First-principles data

With scalar-relativistic r2SCAN, we obtain for an isolated neutral Sc–Nb atom pair (lowest electronic state found, spin-unrestricted) a N_α − N_β at R = 0.3 Å of 4, a N_α − N_β at R = 0.35 Å of 4, a N_α − N_β at R = 0.4 Å of 4, a N_α − N_β at R = 0.45 Å of 2, a N_α − N_β at R = 0.5 Å of 0.00 and a N_α − N_β at R = 0.6 Å of 0.00. Calculations on an isolated neutral Au–Tl atom pair (lowest electronic state found, spin-unrestricted) with scalar-relativistic r2SCAN yield a N_α − N_β at R = 1.1 Å of 2, a N_α − N_β at R = 1.2 Å of 2, a N_α − N_β at R = 1.3 Å of 2, a N_α − N_β at R = 1.4 Å of 2, a N_α − N_β at R = 1.5 Å of 2 and a N_α − N_β at R = 1.6 Å of 0.00. With scalar-relativistic r2SCAN, we obtain for an isolated neutral Nb–Lu atom pair (lowest electronic state found, spin-unrestricted) a N_α − N_β at R = 0.8 Å of 0.00, a N_α − N_β at R = 0.9 Å of 2, a N_α − N_β at R = 1 Å of 2, a N_α − N_β at R = 1.1 Å of 2, a N_α − N_β at R = 1.2 Å of 2 and a N_α − N_β at R = 1.3 Å of 2. Calculations on an isolated neutral Ca–Lu atom pair (lowest electronic state found, spin-unrestricted) with scalar-relativistic r2SCAN yield a N_α − N_β at R = 0.7 Å of 3, a N_α − N_β at R = 0.8 Å of 1, a N_α − N_β at R = 0.9 Å of 1, a N_α − N_β at R = 1 Å of 1, a N_α − N_β at R = 1.1 Å of 1 and a N_α − N_β at R = 1.2 Å of 3. Calculations on an isolated neutral Rb–Re atom pair (lowest electronic state found, spin-unrestricted) with scalar-relativistic PBE0 (remark: unlike r2SCAN's) yield a N_α − N_β at R = 1.6 Å of 2 and a N_α − N_β at R = 1.8 Å of 2. Calculations on an isolated pair of neutral Sc and Hg atoms (lowest electronic state found, spin-unrestricted) with scalar-relativistic ωB97M-V (remark: unlike r2SCAN's) yield a N_α − N_β at R = 0.3 Å of 1, a N_α − N_β at R = 2.2 Å of 1, a N_α − N_β at R = 2.4 Å of 1 and a N_α − N_β at R = 2.6 Å of 1. With scalar-relativistic Hartree-Fock, we obtain for an isolated neutral Ga–Pt atom pair (lowest electronic state found, spin-unrestricted) (remark: unlike r2SCAN's) a N_α − N_β at R = 0.9 Å of 3 and a N_α − N_β at R = 1 Å of 3. With scalar-relativistic r2SCAN, we obtain for an isolated neutral Sc–Sn atom pair (lowest electronic state found, spin-unrestricted) a N_α − N_β at R = 1.3 Å of 1, a N_α − N_β at R = 1.4 Å of 1, a N_α − N_β at R = 1.5 Å of 1, a N_α − N_β at R = 1.6 Å of 1, a N_α − N_β at R = 1.8 Å of 1 and a N_α − N_β at R = 2 Å of 1. With scalar-relativistic r2SCAN, we obtain for an isolated pair of neutral Ne and Ir atoms (lowest electronic state found, spin-unrestricted) a N_α − N_β at R = 2.2 Å of 3, a N_α − N_β at R = 2.4 Å of 3, a N_α − N_β at R = 2.6 Å of 3 and a N_α − N_β at R = 2.8 Å of 3. Calculations on an isolated pair of neutral B and As atoms (lowest electronic state found, spin-unrestricted) with scalar-relativistic r2SCAN (remark: spin-contaminated, so the true ground state's may differ) yield a N_α − N_β at R = 0.1 Å of 0.00. Calculations on an isolated pair of neutral Cr and Hg atoms (lowest electronic state found, spin-unrestricted) with scalar-relativistic r2SCAN yield a N_α − N_β at R = 0.7 Å of 2, a N_α − N_β at R = 0.8 Å of 2, a N_α − N_β at R = 0.9 Å of 2, a N_α − N_β at R = 1 Å of 2, a N_α − N_β at R = 1.1 Å of 2 and a N_α − N_β at R = 1.2 Å of 4. With scalar-relativistic Hartree-Fock, we obtain for an isolated pair of neutral Fe and Ru atoms (lowest electronic state found, spin-unrestricted) (remark: unlike r2SCAN's) a N_α − N_β at R = 0.6 Å of 4, a N_α − N_β at R = 1.2 Å of 2, a N_α − N_β at R = 1.4 Å of 2, a N_α − N_β at R = 1.5 Å of 4, a N_α − N_β at R = 1.6 Å of 2 and a N_α − N_β at R = 1.8 Å of 2.